First-principles data

We ran GGA-PBEsol on Ti2NbCP2 (P3m1) and found that its volume is 13.5 Å³/atom.